[HSE06] Cs2RbNbOF5 (I4mm) (remark: doubtful: it includes the strain energy of another functional's geometry): enthalpy of formation = -2.9 eV atom⁻¹
[HSE06] Ni4Cu3 (I4/mmm) (remark: doubtful: it includes the strain energy of another functional's geometry): enthalpy of formation = 0.1 eV atom⁻¹
[HSE06] Ta2Ti3WMo10 (Pmmm) (remark: doubtful: it includes the strain energy of another functional's geometry): enthalpy of formation = -0.1 eV atom⁻¹
[PET-OMat-S (machine-learned potential)] Ru4Ir3RhCo2 (C2): enthalpy of formation = 0.0 eV atom⁻¹
[PET-MAD-S 1.6 (machine-learned potential)] MgScCu4 (F-43m): enthalpy of formation = -0.2 eV atom⁻¹
[PBEsol] Ti4Ru5Sn (P4/mmm): enthalpy of formation = -0.6 eV atom⁻¹
[SevenNet-l3i5 (machine-learned potential)] SrMn2C2 (I4/mmm): enthalpy of formation = -0.1 eV atom⁻¹
[r2SCAN] In2NSb (Pmc21): enthalpy of formation = 0.1 eV atom⁻¹
[r2SCAN] SrRuRhSi2 (I-4m2): enthalpy of formation = -0.9 eV atom⁻¹
[r2SCAN] BaSr2CaZr2Ti2O12 (R3m): enthalpy of formation = -3.5 eV atom⁻¹
[MACE-MPA-0+D3(BJ) (machine-learned potential)] ordered Ca3Si0.5Ge0.5O (Fm-3m): enthalpy of formation = -1.7 eV atom⁻¹
[r²SCAN+rVV10] Ti12Cu3Ni (I4/mmm): enthalpy of formation = -0.1 eV atom⁻¹
[MS2] FeRh2S4 (Fd-3m) (remark: doubtful: it includes the strain energy of another functional's geometry): enthalpy of formation = -0.4 eV atom⁻¹
[HSE06] Ag2SiTe3 (Cmc21): enthalpy of formation = -0.2 eV atom⁻¹
[r²SCAN+D3(BJ)] TaNbSnO6 (C2): enthalpy of formation = -2.7 eV atom⁻¹
[r2SCAN] CsRbMgI4 (I4mm): enthalpy of formation = -1.7 eV atom⁻¹
[HSE06] ordered Sn0.25Ge0.75Se0.75Te0.25 (R3m): enthalpy of formation = -0.2 eV atom⁻¹
[LDA] ZrO2 (Pbcn) (remark: doubtful: it includes the strain energy of another functional's geometry): enthalpy of formation = -3.8 eV atom⁻¹; vs experimental value: ZrO2 (phase not stated): formation enthalpy -258.2 kcal/mol (298 K)
[r2SCAN] MgRh2In (Cmcm): enthalpy of formation = -0.6 eV atom⁻¹
[PBEsol] Pt4Ni3Pd3Cu2 (I4/mmm): enthalpy of formation = 0.0 eV atom⁻¹
[r2SCAN] Ag8In (I4/mmm): enthalpy of formation = 0.0 eV atom⁻¹
[HSE06] NbRh (P2/m) (remark: doubtful: it includes the strain energy of another functional's geometry): enthalpy of formation = -0.5 eV atom⁻¹
[AM05] PdAuAg4 (C2/m) (remark: doubtful: it includes the strain energy of another functional's geometry): enthalpy of formation = -0.1 eV atom⁻¹
[MACE-MPA-0 (machine-learned potential)] HfZrRuSi2 (C2/m): enthalpy of formation = -0.9 eV atom⁻¹